DFT results

LAK ΔSCF on r2SCAN geometries run on amorphous In-Ga-O with In:Ga = 3:1, In atom (neighbours O at 2.09, 2.10, 2.11, 2.14, 2.19 and 2.63 Å; nearest metal In at 3.22 Å; 3.15 Å from the defect) at interstitial H (charge +1; as a hydroxyl; nearest metals Ga at 2.5 Å, In at 2.5 Å, In at 2.6 Å, In at 2.6 Å and In at 3.1 Å) (remark: not checked against measurements; a learned potential made the glass; without the cell's charged background, about 0.2 eV higher per unit of positive charge) finished: core-level In 3d binding-energy shift (relative to its element's mean in the defect-free film) = 0.04 eV